DFT results

Q: What does harmonic transition-state theory on RPBE//rev-vdW-DF2 give for the reaction Cu(hfac)(cod)* + H* → Cu(cod)* + Hhfac* on Al-terminated θ-CuAl2(001) (Hhfac: hexafluoroacetylacetone (enol), cod: 1,5-cyclooctadiene, hfac: hexafluoroacetylacetonate) (remark: a bond is so stretched that an adsorbate may be little more than its pieces; the barrier may be far too high, as the path may not begin at the reactant's lowest pose; only an estimate, as no saddle converged)?
A: The log10 of the forward rate coefficient in s⁻¹ per surface site at 200 °C, for unit coverages of the reactants is 1.8, the log10 of the forward rate coefficient in s⁻¹ per surface site at 300 °C, for unit coverages of the reactants is 3.6 and the log10 of the forward rate coefficient in s⁻¹ per surface site at 400 °C, for unit coverages of the reactants is 4.9.

Task: estimate the harmonic transition-state theory on optB88-vdW//rev-vdW-DF2 result for the reaction Mo(Cp)* → Mo* + (Cp)* on Mo/N-terminated β-Mo2N(001) (remark: the same calculation in rev-vdW-DF2 missed its lab check on barriers; no saddle, and the path may rise further).
Answer: log10 k_fwd (s⁻¹) at 200 °C 2.5, log10 k_fwd (s⁻¹) at 300 °C 4.3, log10 k_fwd (s⁻¹) at 400 °C 5.6 and common logarithm of the rate constant of the back reaction in s⁻¹ per site, at 300 °C and unit coverages 11.6

Task: estimate the harmonic transition-state theory on r²SCAN+rVV10//rev-vdW-DF2 result for the reaction Ti(N(CH3)2)2Cl* + AlH(CH3)2Cl* → Ti(N(CH3)2)2(CH3)Cl* + AlH(CH3)Cl* on Al-terminated γ-TiAl(110) (remark: the same calculation in rev-vdW-DF2 missed its lab check on barriers; a bond is so stretched that an adsorbate may be little more than its pieces; a lower path, on which other bonds change too, may exist; the barrier may be far too high, as the path may not begin at the reactant's lowest pose; the slab's lower magnetic state isn't used).
Answer: log10 of the forward rate coefficient in s⁻¹ per surface site at 200 °C, for unit coverages of the reactants -6.2, log10 of the forward rate coefficient in s⁻¹ per surface site at 300 °C, for unit coverages of the reactants -3.0 and log10 of the forward rate coefficient in s⁻¹ per surface site at 400 °C, for unit coverages of the reactants -0.7

Q: What does harmonic transition-state theory on r²SCAN+rVV10//rev-vdW-DF2 give for the loss of one I atom from adsorbed AlI4 to the Al/Sc-terminated Al3Sc(111) surface, leaving AlI3* and I* (remark: the same calculation in rev-vdW-DF2 missed its lab check on barriers; further bonds break past the saddle)?
A: The log10 k_fwd (s⁻¹) at 200 °C is 10.1, the log10 k_fwd (s⁻¹) at 300 °C is 10.5, the log10 k_fwd (s⁻¹) at 400 °C is 10.8 and the common logarithm of the rate constant of the back reaction in s⁻¹ per site, at 300 °C and unit coverages is 0.7.

Task: estimate the harmonic transition-state theory on rev-vdW-DF2 result for the reaction SiHCl2* → SiCl2* + H* on Cu(111) (remark: this method missed its lab check on barriers).
Answer: log10 k_fwd (s⁻¹) at 200 °C 11.5, log10 k_fwd (s⁻¹) at 300 °C 11.8, log10 k_fwd (s⁻¹) at 400 °C 12.1 and common logarithm of the rate constant of the back reaction in s⁻¹ per site, at 300 °C and unit coverages 11.0

Q: What does harmonic transition-state theory on r²SCAN+rVV10//rev-vdW-DF2 give for the reaction Ru(chd)(CO)3* → Ru(chd)(CO)2* + CO* on Ru/Si-terminated CsCl-type RuSi(110) precovered with 12.9 Si per nm² (1.7 nm² cell, chd: 1,3-cyclohexadiene) (remark: the same calculation in rev-vdW-DF2 missed its lab check on clean surfaces' barriers; may be too fast, as any rise to the separated fragments isn't counted)?
A: The log10 k_fwd (s⁻¹) at 200 °C is 2.5, the log10 k_fwd (s⁻¹) at 300 °C is 4.0, the log10 k_fwd (s⁻¹) at 400 °C is 5.0 and the log10 of the probability of reaction per surface impingement from the gas at 300 °C is -7.2.

Task: estimate the harmonic transition-state theory on r²SCAN+rVV10//rev-vdW-DF2 result for the reaction star-C4* → CCC* + C* on Ni-terminated δ-Ni2Si(100) (axes b < a < c) (star-C4: three bare carbon atoms around a fourth) (remark: the same calculation in rev-vdW-DF2 missed its lab check on barriers; the surface itself rearranges).
Answer: log10 k_fwd (s⁻¹) at 200 °C 5.9, log10 k_fwd (s⁻¹) at 300 °C 7.3 and log10 k_fwd (s⁻¹) at 400 °C 8.2

Q: What does harmonic transition-state theory on RPBE//rev-vdW-DF2 give for the loss of the N(CH3)2 ligand from Al(N(CH3)2)(CH3)2* to form Al(CH3)2* and N(CH3)2* on the Al-terminated (110) surface of Al3Ti (remark: only an estimate, as no saddle converged; further bonds break past the saddle)?
A: The log10 k_fwd (s⁻¹) at 200 °C is 7.2, the log10 k_fwd (s⁻¹) at 300 °C is 8.3, the log10 k_fwd (s⁻¹) at 400 °C is 9.1, the common logarithm of the rate constant of the back reaction in s⁻¹ per site, at 300 °C and unit coverages is 5.8 and the log10 of the probability of reaction per surface impingement from the gas at 300 °C is -7.7.

Task: estimate the harmonic transition-state theory on optB88-vdW//rev-vdW-DF2 result for CCHCH2CC* dissociation into CCH2CHC* and C* on Ir(111) (remark: the same calculation in rev-vdW-DF2 missed its lab check on barriers).
Answer: log10 k_fwd (s⁻¹) at 200 °C -0.1, log10 k_fwd (s⁻¹) at 300 °C 2.2, log10 k_fwd (s⁻¹) at 400 °C 3.8 and common logarithm of the rate constant of the back reaction in s⁻¹ per site, at 300 °C and unit coverages 0.1

Q: What does harmonic transition-state theory on rev-vdW-DF2 give for the dissociation of adsorbed CH3C(CH)O into adsorbed CH3CCH and O on Mo(110) (remark: this method missed its lab check on barriers)?
A: The log10 k_fwd (s⁻¹) at 200 °C is 12.0, the log10 k_fwd (s⁻¹) at 300 °C is 12.1, the log10 k_fwd (s⁻¹) at 400 °C is 12.3 and the common logarithm of the rate constant of the back reaction in s⁻¹ per site, at 300 °C and unit coverages is -8.0.

Task: estimate the harmonic transition-state theory on rev-vdW-DF2 result for the surface reaction CHCHCCHCHC* + O* ⟶ CCHCHCCHC* + OH* on the Ru(10-11) slab (remark: this method missed its lab check on barriers).
Answer: log10 of the forward rate coefficient in s⁻¹ per surface site at 200 °C, for unit coverages of the reactants -1.8, log10 of the forward rate coefficient in s⁻¹ per surface site at 300 °C, for unit coverages of the reactants 0.8, log10 of the forward rate coefficient in s⁻¹ per surface site at 400 °C, for unit coverages of the reactants 2.7 and common logarithm of the rate constant of the back reaction in s⁻¹ per site, at 300 °C and unit coverages 1.3

Task: estimate the harmonic transition-state theory on RPBE//rev-vdW-DF2 result for the dissociation of adsorbed AlF2 into adsorbed AlF and F on Rh(211).
Answer: log10 k_fwd (s⁻¹) at 200 °C 5.1, log10 k_fwd (s⁻¹) at 300 °C 6.4, log10 k_fwd (s⁻¹) at 400 °C 7.3 and common logarithm of the rate constant of the back reaction in s⁻¹ per site, at 300 °C and unit coverages 9.1